Simulation summary

| Formula | Case | Method | Remark | Initial-state O 1s binding-energy shift (relative to its element's mean in the defect-free film) [eV] | Initial-state O 1s binding-energy shift (relative to the same atom without the defect) [eV] |
|---|---|---|---|---|---|
| a-InGaO (In:Ga = 3:1) | O atom (bonded to 3 In and 1 Ga; to 2 In and 1 Ga without the defect; 3.97 Å from the defect) at interstitial H (charge -1; as H on metal; nearest metals In at 1.8 Å, Ga at 2.1 Å, In at 2.7 Å, In at 2.9 Å and In at 3.3 Å) | r2SCAN | not checked against measurements; a learned potential made the glass; usually not the lowest form at this charge; without the cell's charged background, about 0.2 eV higher per unit of positive charge; with the core hole its sign may differ | -0.28 | -0.24 |
| a-GaZnO (Ga:Zn = 2:1) | O atom (neighbours Ga at 1.83 Å (which has 4 O), Ga at 1.93 Å (4 O), Ga at 2.11 Å (5 O); 1.51 Å from the defect) at an O vacancy (charge +2; the missing O was bonded to 3 Ga; nearest metals Ga at 1.9 Å, Ga at 1.9 Å, Ga at 2.1 Å, Ga at 3.2 Å and Zn at 3.5 Å) | r2SCAN | not checked against measurements; a learned potential made the glass; includes a lasting rearrangement of the glass; without the cell's charged background, about 0.2 eV higher per unit of positive charge; with the core hole its sign may differ | 0.57 | 0.74 |